Calculated properties

formula; symmetry; case; theory; remark; surface energy σ [J/m²]
TiSBr(0 1 2); #59; -; r2SCAN+rVV10; -; 0.3
yttrium silver gallium selenide (Y15Ag16GaSe32); #1; (1 -1 1) slab; r2SCAN; -; 0.5
delafossite silver iron oxide(01-12); #166; -; r2SCAN+U; -; 0.8
Mn2Co3Al; Cmmm; (001) surface; r2SCAN; -; 2.3
CsAlTe2; I4/mcm; (110) surface; r2SCAN+rVV10; -; 0.2
barium tritelluride (BaTe3); #113; (1 0 0) slab; r2SCAN; -; 0.3
MgGeP2; I-42d; (110) surface; r2SCAN; -; 0.8
LiRh2Bi intermetallic; #225; (3 3 1) slab; r2SCAN; -; 1.1
CdSnGeAsP(0 0 1); #1; another cut; r2SCAN+rVV10; -; 1.0
scandium zirconium molybdenum oxide (Sc15ZrMo8O48); #1; (1 1 -1) slab; r2SCAN; may be polar; 0.9
hafnium titanium nitride (HfTi5N5); #12; (1 0 1) slab; r2SCAN; -; 1.7
PtGa3(NO2)4(NO3)16(1 0 -1); #5; -; r2SCAN+rVV10; perhaps lowered by a distortion; 0.2
LiWRu2 intermetallic; #225; (1 1 1) slab; r2SCAN; -; 2.5
cobalt palladium tantalum selenide (Co2PdTa4Se12); #12; (4 0 -3) slab, no spin; r2SCAN+rVV10; -; 0.3
mercury cadmium telluride (Hg3CdTe4); #121; (1 0 2) slab; r2SCAN+rVV10; -; 0.3
ThFe2Co3 intermetallic; #65; (1 3 1) slab; r2SCAN; -; 1.9
AgInSiSe4(2 1 1); #82; -; r2SCAN+rVV10; -; 0.5
LaGaTe2; Cmcm; (101) surface; r2SCAN+rVV10; -; 0.6
LuGa(BO3)2(10-14); #148; -; r2SCAN; -; 0.9
Sc6O5; C2/m; (20-1) surface; r2SCAN; -; 1.3
scandium iridium gallium boride (Sc2Ir5GaB2); #127; (2 1 1) slab; r2SCAN; -; 2.3
CsSrP; P4/nmm; (001) surface; r2SCAN; -; 0.2
Hf6PtAl2; P-62m; (21-30) surface; r2SCAN; -; 2.1
Li4YAs2; R-3m; (10-11) surface; r2SCAN; -; 0.7